LAK on r2SCAN geometries predicts that an O atom (of a hydroxyl; neighbours Ga at 1.93 Å (which has 5 O), Zn at 2.12 Å (5 O), In at 2.27 Å (5 O); H at 1.017 Å; 1.02 Å from the defect) at an O vacancy holding two H (charge +2; as one H on metal and a hydroxyl; the missing O was bonded to 2 In, 1 Ga and 1 Zn; nearest metals Zn at 1.9 Å, In at 2.2 Å, Ga at 2.4 Å, In at 2.6 Å and Zn at 3.2 Å) in amorphous InGaZnO_x (In/Ga/Zn molar ratio 2/1/2) (remark: such values missed their lab check; a learned potential made the glass; the sign means little, as η is near 1) has a quadrupole coupling C_Q of ¹⁷O of 3.58 MHz and a field-gradient asymmetry η of 0.94.

B3LYP-D4/C-PCM with no outer waters predicts that aqueous [In(C10H12N2O8)(H2O)2]⁻ (dodecahedral, singlet, ligand bound by 2 amine N and 4 carboxyl O; ligand, in any protonation state: ethylenediaminetetraacetate) has a shortest bond length from In to the ligand's carboxyl O of 2.213 Å, a longest bond length from In to the ligand's carboxyl O of 2.232 Å, a bond length from In to the ligand's amine N of 2.460 Å, a shortest bond length from In to water of 2.451 Å and a longest bond length from In to water of 2.457 Å.

PBE0-D3(BJ) predicts that the gas-phase reaction ZnCl2(NCMe) → ZnCl2 + MeCN (NCMe: acetonitrile) has a Zn-N distance to the leaving ligand in the reactant of 2.105 Å, a total Wiberg-Mayer bond order to the leaving ligand of 0.15, a relaxed force constant of the bond that breaks of 59 N/m, a Bader charge on the leaving ligand in the reactant of 0.09 e and an electronic dissociation energy to unrelaxed fragments of 88 kJ/mol.

ωB97M-V/SMD//B3LYP-D4 predicts that the aqueous oxidation of the Ge-Ge bond of Ge(GeH3)F2-GeH3 (a cluster model of germanium) by HO2⁻ (3 further explicit waters, etchant at 1 mol/L, multistep oxidation) (remark: this method missed its lab check; no saddle was found, so a constrained structure stands in for it) has an electronic energy of the first transition state relative to the separated reactants (Ge-O forms) of -35.7 kJ/mol.

PBEsol on HSE06 geometries gives B on Al's site next to a vacancy of Al in wurtzite AlN (P63mc) (charge -2, spin 1/2, about C1 symmetry, nucleus: Al with 4 N at 1.88 to 1.90 Å, 4.65 Å from the atom with the most spin) a quadrupole coupling eQVzz/h of ²⁷Al of 2.14 MHz and a net spin on the atom (in its Voronoi cell) of 0.003 electrons.

ωB97M-V/C-PCM//B3LYP-D4 gives the aqueous cleavage of the Si-O bond of SiF3-OSiF3 (a cluster model of SiO2) by F⁻ (3 further explicit waters, etchant at 1 mol/L, associative path) (remark: this method missed its lab check; no saddle was found, so a constrained structure stands in for it) a Gibbs energy of the first transition state relative to the separated reactants (Si-F forms, 25 °C) of 38.5 kJ/mol.

LAK ΔSCF on r2SCAN geometries gives a Ga atom (neighbours O at 1.84, 1.86, 1.86 and 1.87 Å; nearest metal In at 2.94 Å) in amorphous In-Ga-Zn oxide (In:Ga:Zn = 2:1:1) (defect-free, quenched sample 7) (remark: not checked against measurements; a learned potential made the glass) a core-level Ga 2p binding-energy shift (relative to its element's mean in the defect-free film) of -0.15 eV.

DFT-PBEsol gives the band of the Ge-Si stretch of SiH2 bonded to Ge and Si (mixed with the rock of SiH2 bonded to Ge and Si; rock of SiH3 bonded to Si; 2 modes per cell) at the reacting site after the step Si2H6(g) → Si2H5* + H* (at neighbouring atoms of two dimers in one row (bare Si and bare Ge)) on clean Si(001)-(2×1) surface (cell area 2.4 nm²) (remark: the product may have lower forms) a harmonic wavenumber (intensity-weighted mean) of 325 cm-1.

CCSD(T)//ωB97X-D3(BJ) gives the gas-phase EI fragmentation SiH$_2$Cl$_2$ + e⁻ → [SiH$_2$Cl]⁺ + Cl + 2e⁻ (remark: not checked against measurements) a thermochemical threshold energy at 0 K of 12.56 eV.

r2SCAN + Landauer transport predicts that a C11b MoSi$_2$ bicrystal with W-for-Mo substitution at its (112)[1$\bar{1}$0] symmetric tilt boundary (solute coverage of 1.22 nm⁻²) (remark: this method missed its lab check on pure metals' clean boundaries; the solute hardly binds there; the solute's site lies off the boundary plane; may not be converged; sensitive to the cell, as the crystal has few channels) has a specific resistance added to the clean boundary's of -0.2 fΩ m², a specific resistance of 14.7 fΩ m², a mean electron reflection probability of 65.6 % and a Landauer conductance per area of 0.04468 ×10¹⁵ S/m².

optB88-vdW//rev-vdW-DF2 predicts that the reaction Ti(N(CH3)2)2* → Ti(CH3NCH2)(N(CH3)2)* + H* on Al-terminated γ-TiAl(110) (remark: the same calculation in rev-vdW-DF2 missed its lab check; the barrier may be too low, as DFT didn't follow the whole path) has an activation barrier from the adsorbed reactant of 0.55 eV.

r2SCAN ΔSCF on r2SCAN+rVV10 geometries predicts that an O atom (in C3H7AlO; bonded to C and Al) of the adsorbed product of the step O-H* + O-AlMe(OiPr)* → (O)2Al(OiPr)* + CH4 (earlier: AlMe2(OiPr) monomer binds at O-H and loses Me as CH4) on hydroxylated α-Al2O3(0001), with 15.3 bridging OH per nm² (coverage 0.73 per nm²) (remark: not checked against measurements; the product may have lower forms) has a core-level O 1s binding-energy shift (relative to O bonded to C and Al in gaseous AlMe2(OiPr)) of -1.40 eV, an initial-state part of the O 1s shift (relative to O bonded to C and Al in gaseous AlMe2(OiPr)) of -0.82 eV and a final-state (screening) part of the O 1s shift (relative to O bonded to C and Al in gaseous AlMe2(OiPr)) of -0.58 eV.

r2SCAN-D4//ωB97X-D3(BJ) gives gaseous B(SMe)3 (name: tris(methanethiolato)borane) (remark: not checked against measurements) a vertical ionization energy of 8.40 eV and an adiabatic ionization energy of 8.29 eV.

rev-vdW-DF2 predicts that an ordered monolayer of the alkyne C8H6 (R-C≡CH → RCC* + ½ H2, R = phenyl) on (0001) face of bare ruthenium (3.17 molecules/nm², 1 per cell) has a mean number of bonds to the surface of 6 per molecule and a mean bond length from the molecule's C to the surface's Ru of 2.21 Å.

r2SCAN molecular dynamics gives one impact of a neutral 6.8 eV Xe atom on bare Pt(111) (incident at 30° from the normal, on a line that passes 1.24 Å from Pt at the top and 1.32 Å from Pt at the top, slab at 0 K) (remark: one trajectory, not a mean) a kinetic energy of the atoms that stay (at the run's end, after 403 fs) of 1.37 eV, a gain in potential energy (at the run's end, after 403 fs) of 1.42 eV and an energy carried off by the damping that stands for the surrounding solid (at the run's end, after 403 fs) of 0.65 eV.

PBE0-D3(BJ) predicts that gaseous Rh(acac)3 (acac: acetylacetonate) has a dipole moment of 0.03 D, a HOMO energy of -6.10 eV, a calculated HOMO-LUMO gap of 5.16 eV, a zero-point energy of 898.0 kJ/mol and a standard entropy at 298 K of 684 J/(mol K).